We ran r2SCAN on neutral antisite N on the Ag sublattice in Mn₃AgN (space group P-4m2) (30-atom supercell, referenced to the pure elements) and found that its defect formation energy is 0.7 eV. When a neutral Ge-site vacancy (V_Ge) (site 7 of 8) in Ge8SiC (space group Imm2) (relative to the pure elements, supercell of 50 atoms) is calculated with r²SCAN+D3(BJ)-ATM (remark: doubtful: it includes the strain energy of another functional's geometry), the defect formation energy is 1.9 eV. We ran PBEsol on neutral antisite Ta on the Mn sublattice (Ta_Mn) (site 3 of 5) in TaMn3 (space group P3m1) (supercell size: 36 atoms, chemical potential limit: Ta-rich) (remark: not the ground state; doubtful) and found that its defect formation energy is 0.9 eV. When neutral antisite Cu on the Al sublattice (Cu_Al) in Mo5CuAl2 (space group P-4m2) (relative to the pure elements, supercell of 32 atoms) is calculated with r2SCAN, the defect formation energy is 1.3 eV. When a neutral Pt-site vacancy (V_Pt) (site 4 of 4) in Ti2Pt9In (space group P4/mmm) (relative to the pure elements, supercell of 24 atoms) is calculated with PET-MAD-S 1.6 (machine-learned potential), the defect formation energy is 1.5 eV. When neutral antisite Zr on the Pt sublattice (Zr_Pt) in Zr2PtGa3 (space group P63/mmc) (relative to the pure elements, supercell of 36 atoms) is calculated with r2SCAN, the defect formation energy is 2.3 eV. When neutral antisite Au on the As sublattice (Au_As) in SrAuAs (space group P-6m2) (relative to the pure elements, supercell of 24 atoms) is calculated with r2SCAN, the defect formation energy is 1.1 eV. When a neutral Rh-on-Pd antisite in RhPdO2 (space group R-3m) (28-atom cell, from the pure elements) is calculated with r2SCAN, the defect formation energy is 0.5 eV. We ran HSE06 on a neutral Ta-site vacancy (V_Ta) (site 4 of 5) in Ta14WMo (space group P4/mmm) (relative to the pure elements, supercell of 32 atoms) (remark: doubtful: it includes the strain energy of another functional's geometry) and found that its defect formation energy is 3.5 eV. We ran PBEsol on neutral interstitial Cu (Cu_i) in melilite-type Sr2MnSi2O7 (relative to the pure elements, supercell of 48 atoms) and found that its defect formation energy is 2.8 eV. When neutral antisite Cd on the Hg sublattice (Cd_Hg) in Cd5HgS3Se3 (space group P3m1) (relative to the pure elements, supercell of 48 atoms) is calculated with r2SCAN, the defect formation energy is -1.1 eV. When a neutral W-on-Ti antisite (site 1 of 2) in WTi3O8 (space group P2/m) (24-atom cell, from the pure elements) is calculated with HSE06 (remark: doubtful: it includes the strain energy of another functional's geometry), the defect formation energy is 3.7 eV. When neutral antisite Ge on the Ti sublattice (Ge_Ti) (site 1 of 2) in Ti3Pt3Ge2Si (space group Imm2) (relative to the pure elements, supercell of 36 atoms) is calculated with PET-OMat-S (machine-learned potential), the defect formation energy is 2.2 eV. When neutral interstitial O (O_i) in Hf4GePN2 (space group P-6m2) (relative to the pure elements, supercell of 32 atoms) is calculated with rMS-RPBEl (remark: doubtful: it includes the strain energy of another functional's geometry), the defect formation energy is -1.7 eV. When a neutral B-site vacancy (V_B) in MgB2C2 (space group Pnnm) (relative to the pure elements, supercell of 60 atoms) is calculated with r²SCAN+rVV10, the defect formation energy is 4.9 eV. We ran r²SCAN+SOC on a neutral Ge-site vacancy (V_Ge) (8-fold site) in SrMg4Ge3 (space group P4/mmm) (relative to the pure elements, supercell of 32 atoms) (remark: doubtful: it includes the strain energy of another functional's geometry) and found that its defect formation energy is 2.4 eV.